Calculated properties

DD-PBE0 on HSE06 geometries gives the (Sr_Hf + C_O) complex in m-hafnia (charge -1, spin 1/2, on the O site with 3 Hf at a mean 2.08 Å, about C1 symmetry, nucleus: Hf with 7 O at 2.04 to 2.23 Å, 3.11 Å from the atom with the most spin) an integrated spin magnetization in the atom's Voronoi volume of 0.010 electrons.
PBEsol on HSE06 geometries predicts that the (S_C + B_Si) complex in 4H-silicon carbide (4H polytype, charge 0, spin 1/2, on the hexagonal site of C and the hexagonal site of Si, about Cs symmetry, nucleus: Si with 4 C at 1.88 to 1.89 Å, 5.65 Å from the atom with the most spin) (remark: the cell is far too small for this state; sensitive to the k-mesh) has an integrated spin magnetization in the atom's Voronoi volume of 0.014 electrons.